Calculated properties

compound & space group & theory & net magnetization [Bohr magnetons per atom] \\
\hline
Nb2IrCo & R-3m, rhombohedral & HSE12s & 0.2 \\